Calculated properties

compound	system	theory	remark	initial-state O 1s core-level binding energy shift relative to the O average in the defect-free film [eV]	ΔE_B(O 1s, initial state) with respect to the same site in the defect-free cell [eV]
amorphous multicomponent oxide with In, Ga and Zn cations in a mole ratio of 4:1:1	O atom (bonded to 1 In, 1 Ga and 1 Zn; 3.24 Å from the defect) at an O vacancy holding one H (charge -1; as H on metal; the missing O was bonded to 3 In and 1 Zn; nearest metals In at 1.9 Å, Zn at 2.2 Å, In at 2.3 Å, In at 2.5 Å and Ga at 3.2 Å)	r2SCAN meta-GGA	not checked against measurements; a learned potential made the glass; it may ionize in a larger cell; metals trap two of the electrons, and in HSE06 such forms are almost never as stable as charge +1; without the cell's charged background, about 0.2 eV higher per unit of positive charge; with the core hole its sign may differ	0.36	0.07
amorphous In-Zn oxide (In:Zn = 2:1)	O atom (bonded to 4 In; 3.63 Å from the defect) at an O vacancy (charge 0; the missing O was bonded to 4 In; nearest metals In at 1.4 Å, In at 2.0 Å, In at 2.4 Å, In at 2.8 Å and Zn at 3.7 Å)	r2SCAN meta-GGA	not checked against measurements; a learned potential made the glass; with the core hole its sign may differ	0.37	-0.05
amorphous In-Ga-Zn oxide (In:Ga:Zn = 1:3:6)	O atom (neighbours Zn at 1.95 Å (which has 4 O), Zn at 1.96 Å (4 O), Zn at 2.01 Å (4 O), Zn at 2.11 Å (4 O); 2.0 Å from the defect) at an O vacancy (charge +2; the missing O was bonded to 1 Ga and 3 Zn; nearest metals Zn at 2.0 Å, Zn at 2.1 Å, Zn at 2.1 Å, Ga at 2.5 Å and Zn at 3.2 Å)	r2SCAN meta-GGA	not checked against measurements; a learned potential made the glass; without the cell's charged background, about 0.2 eV higher per unit of positive charge; with the core hole its sign may differ	0.45	1.05
amorphous In-Ga-Zn oxide (In:Ga:Zn = 1:4:1)	O atom (bonded to 2 Ga and 1 Zn; 3.62 Å from the defect) at interstitial H (charge +1; as a hydroxyl; nearest metals Ga at 2.4 Å, Ga at 2.4 Å, Ga at 2.8 Å, Zn at 3.0 Å and Ga at 3.1 Å)	r2SCAN meta-GGA	not checked against measurements; a learned potential made the glass; without the cell's charged background, about 0.2 eV higher per unit of positive charge; with the core hole its sign may differ	-0.57	0.09
non-crystalline Ga-Zn oxide of metal composition Ga:Zn = 1:2	O atom (neighbours Zn at 1.89 Å (which has 4 O), Zn at 1.93 Å (4 O), Zn at 1.98 Å (4 O), Zn at 2.07 Å (4 O); 3.54 Å from the defect) at an O vacancy holding two H (charge 0; as two H on metals; the missing O was bonded to 1 Ga and 3 Zn; nearest metals Ga at 1.8 Å, Zn at 2.1 Å, Zn at 2.2 Å, Zn at 3.1 Å and Zn at 3.2 Å)	r2SCAN meta-GGA	not checked against measurements; a learned potential made the glass; includes a lasting rearrangement of the glass; with the core hole its sign may differ	0.01	0.88
non-crystalline In-Zn oxide of metal composition In:Zn = 5:1	O atom (bonded to 3 In and 1 Zn; 2.25 Å from the defect) at an O vacancy holding two H (charge 0; as two H on metals; the missing O was bonded to 2 In and 1 Zn; nearest metals Zn at 1.9 Å, In at 2.2 Å, In at 2.4 Å, Zn at 3.2 Å and In at 3.4 Å)	r2SCAN meta-GGA	not checked against measurements; a learned potential made the glass; the structure isn't a minimum in HSE06; with the core hole its sign may differ	-0.21	-0.05
non-crystalline Ga-Zn oxide of metal composition Ga:Zn = 5:1	O atom (bonded to 3 Ga; 2.81 Å from the defect) at an O vacancy (charge 0; the missing O was bonded to 2 Ga and 1 Zn; nearest metals Zn at 1.6 Å, Ga at 1.7 Å, Ga at 1.7 Å, Ga at 3.2 Å and Ga at 3.7 Å)	r2SCAN meta-GGA	not checked against measurements; a learned potential made the glass; with the core hole its sign may differ	0.71	0.05
amorphous In-Ga-Zn oxide (In:Ga:Zn = 3:2:1)	O atom (bonded to 1 In, 1 Ga and 1 Zn; 3.59 Å from the defect) at an O vacancy (charge 0; the missing O was bonded to 1 Ga and 3 Zn; nearest metals Zn at 1.6 Å, Ga at 1.7 Å, Zn at 2.3 Å, Zn at 2.5 Å and In at 3.2 Å)	r2SCAN meta-GGA	not checked against measurements; a learned potential made the glass; with the core hole its sign may differ	0.20	0.21
non-crystalline In-Zn oxide of metal composition In:Zn = 1:1	O atom (bonded to 2 In and 2 Zn; 3.90 Å from the defect) at interstitial H (charge -1; as a hydroxyl; nearest metals In at 2.6 Å, Zn at 2.6 Å, In at 2.6 Å, In at 2.9 Å and Zn at 2.9 Å)	r2SCAN meta-GGA	not checked against measurements; a learned potential made the glass; metals trap two of the electrons, and in HSE06 such forms are almost never as stable as charge +1; includes a lasting rearrangement of the glass; without the cell's charged background, about 0.2 eV higher per unit of positive charge; with the core hole its sign may differ	0.15	0.09
amorphous In-Ga-Zn oxide (In:Ga:Zn = 10:1:1)	O atom (bonded to 3 In and 1 Ga; 2.90 Å from the defect) at an O vacancy holding two H (charge 0; as two H on metals; the missing O was bonded to 2 Ga and 1 Zn; nearest metals Ga at 1.6 Å, Ga at 2.1 Å, Zn at 2.1 Å, Ga at 3.2 Å and In at 3.5 Å)	r2SCAN meta-GGA	not checked against measurements; a learned potential made the glass; includes a lasting rearrangement of the glass; with the core hole its sign may differ	0.04	0.23
non-crystalline In-Ga oxide of metal composition In:Ga = 1:1	O atom (bonded to 2 In and 1 Ga; 2.90 Å from the defect) at an O vacancy holding one H (charge -1; as H on metal; the missing O was bonded to 3 In and 1 Ga; nearest metals Ga at 1.7 Å, In at 2.0 Å, In at 2.4 Å, In at 2.7 Å and In at 2.9 Å)	r2SCAN meta-GGA	not checked against measurements; a learned potential made the glass; the structure isn't a minimum in HSE06; it may ionize in a larger cell; metals trap two of the electrons, and in HSE06 such forms are almost never as stable as charge +1; without the cell's charged background, about 0.2 eV higher per unit of positive charge; with the core hole its sign may differ	0.02	-0.20
amorphous Ga-Zn oxide (Ga:Zn = 1:1)	O atom (bonded to 2 Ga and 2 Zn; to 2 Ga and 1 Zn without the defect; 3.65 Å from the defect) at an O vacancy (charge +2; the missing O was bonded to 1 Ga and 3 Zn; nearest metals Ga at 2.2 Å, Zn at 2.7 Å, Zn at 2.8 Å, Zn at 2.8 Å and Zn at 3.1 Å)	r2SCAN meta-GGA	not checked against measurements; a learned potential made the glass; includes a lasting rearrangement of the glass; without the cell's charged background, about 0.2 eV higher per unit of positive charge; with the core hole its sign may differ	0.82	0.39
amorphous In-Ga-Zn oxide (In:Ga:Zn = 2:1:1)	O atom (bonded to 2 In and 1 Zn; 2.98 Å from the defect) at an O vacancy holding one H (charge -1; as H on metal; the missing O was bonded to 3 In and 1 Zn; nearest metals Zn at 1.7 Å, In at 1.9 Å, In at 2.0 Å, In at 2.4 Å and Ga at 3.7 Å)	r2SCAN meta-GGA	not checked against measurements; a learned potential made the glass; it may ionize in a larger cell; metals trap two of the electrons, and in HSE06 such forms are almost never as stable as charge +1; without the cell's charged background, about 0.2 eV higher per unit of positive charge; with the core hole its sign may differ	-0.64	0.09
amorphous multicomponent oxide with In, Ga and Zn cations in a mole ratio of 2:1:2	O atom (neighbours Zn at 1.95 Å (which has 4 O), Ga at 2.07 Å (5 O), In at 2.21 Å (6 O), In at 2.29 Å (6 O); 3.53 Å from the defect) at an O vacancy holding one H (charge +1; as H on metal; the missing O was bonded to 2 Ga and 1 Zn; nearest metals Ga at 1.7 Å, Zn at 2.1 Å, Ga at 2.8 Å, Zn at 2.9 Å and In at 3.4 Å)	r2SCAN meta-GGA	not checked against measurements; a learned potential made the glass; includes a lasting rearrangement of the glass; without the cell's charged background, about 0.2 eV higher per unit of positive charge; with the core hole its sign may differ	0.26	1.15
non-crystalline In-Zn oxide of metal composition In:Zn = 1:5	O atom (bonded to 4 Zn; 3.38 Å from the defect) at interstitial H (charge +1; as a hydroxyl; nearest metals Zn at 2.3 Å, Zn at 2.4 Å, In at 2.5 Å, In at 2.7 Å and Zn at 2.9 Å)	r2SCAN meta-GGA	not checked against measurements; a learned potential made the glass; without the cell's charged background, about 0.2 eV higher per unit of positive charge; with the core hole its sign may differ	0.05	0.02
amorphous InGaZnO4	O atom (bonded to 2 In and 2 Zn; 3.60 Å from the defect) at an O vacancy holding one H (charge -1; as H on metal; the missing O was bonded to 3 In and 1 Zn; nearest metals In at 2.1 Å, In at 2.1 Å, In at 2.4 Å, Zn at 2.4 Å and Zn at 3.0 Å)	r2SCAN meta-GGA	not checked against measurements; a learned potential made the glass; it may ionize in a larger cell; metals trap two of the electrons, and in HSE06 such forms are almost never as stable as charge +1; without the cell's charged background, about 0.2 eV higher per unit of positive charge; with the core hole its sign may differ	0.08	-0.03
amorphous multicomponent oxide with In, Ga and Zn cations in a mole ratio of 5:1:6	O atom (neighbours Ga at 2.07 Å (which has 4 O), In at 2.16 Å (4 O), In at 2.18 Å (5 O), Zn at 2.18 Å (5 O); 2.15 Å from the defect) at an O vacancy (charge 0; the missing O was bonded to 2 In and 1 Ga; nearest metals In at 1.6 Å, Ga at 1.7 Å, In at 2.4 Å, Zn at 3.3 Å and In at 3.6 Å)	r2SCAN meta-GGA	not checked against measurements; a learned potential made the glass; it may ionize in a larger cell; with the core hole its sign may differ	0.72	0.74
amorphous In-Ga-Zn oxide (In:Ga:Zn = 2:3:1)	O atom (bonded to 1 In, 1 Ga and 1 Zn; 2.85 Å from the defect) at an O vacancy holding two H (charge +2; as one H on metal and a hydroxyl; the missing O was bonded to 2 In and 1 Ga; nearest metals Ga at 1.8 Å, In at 2.1 Å, In at 2.5 Å, Ga at 2.9 Å and Zn at 3.1 Å)	r2SCAN meta-GGA	not checked against measurements; a learned potential made the glass; without the cell's charged background, about 0.2 eV higher per unit of positive charge; with the core hole its sign may differ	-0.11	0.23
non-crystalline In-Ga oxide of metal composition In:Ga = 1:5	O atom (bonded to 3 Ga; 1.57 Å from the defect) at interstitial H (charge +1; as a hydroxyl; nearest metals Ga at 2.4 Å, Ga at 2.5 Å, Ga at 2.6 Å, In at 2.8 Å and Ga at 2.8 Å)	r2SCAN meta-GGA	not checked against measurements; a learned potential made the glass; without the cell's charged background, about 0.2 eV higher per unit of positive charge; with the core hole its sign may differ	0.91	0.63
non-crystalline In-Ga oxide of metal composition In:Ga = 3:1	O atom (bonded to 2 In and 1 Ga; 2.80 Å from the defect) at interstitial H (charge -1; as H on metal; nearest metals Ga at 1.7 Å, In at 2.3 Å, Ga at 2.9 Å, Ga at 3.2 Å and In at 3.3 Å)	r2SCAN meta-GGA	not checked against measurements; a learned potential made the glass; usually not the lowest form at this charge; without the cell's charged background, about 0.2 eV higher per unit of positive charge; with the core hole its sign may differ	0.03	0.04
non-crystalline In-Ga oxide of metal composition In:Ga = 2:1	O atom (bonded to 2 In and 1 Ga; 3.39 Å from the defect) at interstitial H (charge -1; as a hydroxyl; nearest metals Ga at 2.4 Å, In at 2.6 Å, Ga at 2.8 Å, In at 3.0 Å and In at 3.1 Å)	r2SCAN meta-GGA	not checked against measurements; a learned potential made the glass; metals trap two of the electrons, and in HSE06 such forms are almost never as stable as charge +1; without the cell's charged background, about 0.2 eV higher per unit of positive charge; with the core hole its sign may differ	-0.39	-0.24
non-crystalline Ga-Zn oxide of metal composition Ga:Zn = 2:1	O atom (bonded to 2 Ga and 1 Zn; 3.70 Å from the defect) at interstitial H (charge -1; as a hydroxyl; nearest metals Ga at 2.4 Å, Zn at 2.4 Å, Zn at 2.5 Å, Ga at 3.0 Å and Ga at 3.4 Å)	r2SCAN meta-GGA	not checked against measurements; a learned potential made the glass; metals trap two of the electrons; includes a lasting rearrangement of the glass; without the cell's charged background, about 0.2 eV higher per unit of positive charge; with the core hole its sign may differ	-0.20	0.25
non-crystalline Ga-Zn oxide of metal composition Ga:Zn = 1:5	O atom (bonded to 4 Zn; 2.84 Å from the defect) at interstitial H (charge +1; as a hydroxyl; nearest metals Zn at 2.4 Å, Zn at 2.5 Å, Zn at 2.5 Å, Zn at 2.6 Å and Zn at 2.6 Å)	r2SCAN meta-GGA	not checked against measurements; a learned potential made the glass; without the cell's charged background, about 0.2 eV higher per unit of positive charge; with the core hole its sign may differ	-0.07	-0.02
amorphous multicomponent oxide with In, Ga and Zn cations in a mole ratio of 3:1:1	O atom (bonded to 3 In and 1 Ga; 3.99 Å from the defect) at an O vacancy (charge +2; the missing O was bonded to 2 In and 1 Ga; nearest metals Ga at 1.8 Å, In at 2.0 Å, In at 2.5 Å, In at 3.4 Å and Zn at 3.5 Å)	r2SCAN meta-GGA	not checked against measurements; a learned potential made the glass; includes a lasting rearrangement of the glass; without the cell's charged background, about 0.2 eV higher per unit of positive charge; with the core hole its sign may differ	0.57	0.06
amorphous multicomponent oxide with In, Ga and Zn cations in a mole ratio of 1:1:2	O atom (bonded to 2 In and 2 Zn; 2.74 Å from the defect) at an O vacancy holding one H (charge -1; as H on metal; the missing O was bonded to 1 In, 1 Ga and 2 Zn; nearest metals In at 1.6 Å, Ga at 1.6 Å, Zn at 2.5 Å, Ga at 2.9 Å and Zn at 2.9 Å)	r2SCAN meta-GGA	not checked against measurements; a learned potential made the glass; metals trap two of the electrons, and in HSE06 such forms are almost never as stable as charge +1; without the cell's charged background, about 0.2 eV higher per unit of positive charge; with the core hole its sign may differ	-0.40	-0.10
Ga2O3 with an amorphous structure	O atom (bonded to 3 Ga; 3.93 Å from the defect) at an O vacancy (charge 0; the missing O was bonded to 2 Ga; nearest metals Ga at 1.4 Å, Ga at 1.6 Å, Ga at 2.7 Å, Ga at 3.6 Å and Ga at 3.6 Å)	r2SCAN meta-GGA	not checked against measurements; a learned potential made the glass; with the core hole its sign may differ	-0.38	-0.06
non-crystalline In-Ga oxide of metal composition In:Ga = 1:2	O atom (bonded to 1 In and 2 Ga; 3.52 Å from the defect) at interstitial H (charge -1; as H on metal; nearest metals Ga at 1.5 Å, Ga at 2.5 Å, Ga at 3.0 Å, Ga at 3.1 Å and Ga at 3.3 Å)	r2SCAN meta-GGA	not checked against measurements; a learned potential made the glass; usually not the lowest form at this charge; without the cell's charged background, about 0.2 eV higher per unit of positive charge; with the core hole its sign may differ	-0.35	-0.02
amorphous In-Ga-Zn oxide (In:Ga:Zn = 5:1:3)	O atom (bonded to 2 In and 2 Zn; 3.25 Å from the defect) at interstitial H (charge -1; as a hydroxyl; nearest metals Ga at 2.3 Å, Zn at 2.4 Å, In at 2.7 Å, Zn at 2.8 Å and In at 2.9 Å)	r2SCAN meta-GGA	not checked against measurements; a learned potential made the glass; it may ionize in a larger cell; metals trap two of the electrons, and in HSE06 such forms are almost never as stable as charge +1; includes a lasting rearrangement of the glass; without the cell's charged background, about 0.2 eV higher per unit of positive charge; with the core hole its sign may differ	-0.10	-0.32
In2O3 with an amorphous structure	O atom (bonded to 4 In; to 3 In without the defect; 2.72 Å from the defect) at an O vacancy (charge 0; the missing O was bonded to 3 In; nearest metals In at 1.9 Å, In at 2.0 Å, In at 2.3 Å, In at 2.5 Å and In at 3.4 Å)	r2SCAN meta-GGA	not checked against measurements; a learned potential made the glass; it may ionize in a larger cell; includes a lasting rearrangement of the glass; with the core hole its sign may differ	-0.26	-0.47
amorphous multicomponent oxide with In, Ga and Zn cations in a mole ratio of 1:3:2	O atom (bonded to 2 Ga and 1 Zn; 3.84 Å from the defect) at an O vacancy (charge 0; the missing O was bonded to 1 In and 2 Ga; nearest metals Ga at 1.8 Å, In at 1.8 Å, Ga at 2.8 Å, Ga at 3.3 Å and Zn at 3.3 Å)	r2SCAN meta-GGA	not checked against measurements; a learned potential made the glass; with the core hole its sign may differ	-0.02	-0.47
amorphous In-Ga-Zn oxide (In:Ga:Zn = 3:1:2)	O atom (bonded to 2 In, 1 Ga and 1 Zn; 3.25 Å from the defect) at interstitial H (charge -1; as a hydroxyl; nearest metals Zn at 2.6 Å, In at 2.8 Å, Ga at 2.8 Å, In at 2.8 Å and Zn at 2.9 Å)	r2SCAN meta-GGA	not checked against measurements; a learned potential made the glass; it may ionize in a larger cell; metals trap two of the electrons, and in HSE06 such forms are almost never as stable as charge +1; without the cell's charged background, about 0.2 eV higher per unit of positive charge; with the core hole its sign may differ	-0.19	0.03
non-crystalline In-Zn oxide of metal composition In:Zn = 1:2	O atom (bonded to 2 In and 2 Zn; 3.19 Å from the defect) at interstitial H (charge -1; as H on metal; nearest metals In at 1.9 Å, In at 2.0 Å, Zn at 2.8 Å, In at 2.9 Å and Zn at 3.1 Å)	r2SCAN meta-GGA	not checked against measurements; a learned potential made the glass; usually not the lowest form at this charge; without the cell's charged background, about 0.2 eV higher per unit of positive charge; with the core hole its sign may differ	-0.54	-0.02